Calculated properties

| compound | symmetry | system | functional | remark | surface energy σ [J m-2] |
|---|---|---|---|---|---|
| Ta6RhPt5 | Immm, orthorhombic | (001) surface plane, 11.8 Å slab | DFT-PBEsol | - | 2.9 |
| TiNi3Zn2 | P4/mmm, tetragonal | (110) surface plane, 7.7 Å slab | WC | doubtful: it includes the strain energy of another functional's geometry | 2.2 |
| Au2SnSb2 | R-3m, rhombohedral | (11-20) surface plane, 8.2 Å slab | DFT-PBEsol | - | 0.7 |
| Sc2ZrN3 | Immm, orthorhombic | (001) surface plane, 14.3 Å slab | r2SCAN+D3(BJ) | - | 3.2 |
| YInSe2 | R3m | (11-20) surface, 6.1 Å film | r2SCAN+SOC | doubtful: it includes the strain energy of another functional's geometry | 0.6 |
| Si4CGe3 | I-42m, tetragonal | (100) surface plane, 10.5 Å slab | DFT-r2SCAN | - | 1.5 |
| Fe3Ir | R-3m | (0001) surface, 5.1 Å film | SevenNet-l3i5 (machine-learned potential) | - | 2.1 |
| TiIrO4 | I41md | (110) surface, 6.9 Å film | r2SCAN+rVV10 | doubtful: it includes the strain energy of another functional's geometry | 1.9 |